Be-doped rock-salt MgO (1 Be replacing Mg in 16 formula units) ((111) film clamped to the lattice of TiN, space group Cm, pseudocubic axes a ≤ b ≤ c, single domain at 0 K and fixed strain) was studied in DFT (PBEsol) (remark: the same calculation in r2SCAN+rVV10 missed its lab check; r2SCAN+rVV10 misses the rise in permittivity seen in real (Be,Mg)O films), where its isotropic average of the static dielectric tensor equals 10.5, its zero-frequency dielectric constant for E ⊥ film plane equals 10.4, its total (electronic + ionic) dielectric constant along a equals 10.5, its static relative permittivity along the b axis equals 10.5 and its εc(0) equals 10.5.